Calculated properties

Hf2ZrNbN4 (space group Pmm2)
functional: DFT (PBE)
calculated energy gap: 0.0 eV

SnSiC2 (space group P63mc), uniaxial strain ε = -0.5% along [0001]
functional: WC
calculated energy gap: 1.1 eV

CsInHf2O6 (space group P4/mmm)
functional: DFT (PBE)
calculated energy gap: 0.2 eV

ZnAl6SiN8 (space group Pm), biaxially strained by -0.75% in the (010) plane
functional: HSE06@PBE
calculated energy gap: 4.9 eV